Crystal  Case  Theory  Remark  Core-level Zn 2p binding-energy shift (relative to its element's mean in the defect-free film) [eV]
amorphous InGaZnO4 of low density (5.53 g/cm³)  Zn atom (neighbours O at 1.82, 1.84 and 2.01 Å; nearest metal Zn at 2.90 Å; 2.44 Å from the defect) at an O vacancy (charge +2; the missing O was bonded to 2 Ga and 2 Zn; nearest metals Zn at 2.1 Å, Ga at 2.3 Å, Ga at 2.4 Å, Zn at 2.4 Å and Ga at 2.9 Å)  HSE06 ΔSCF on r²SCAN geometries  not checked against measurements; a learned potential made the glass; without the cell's charged background, about 0.2 eV higher per unit of positive charge  0.68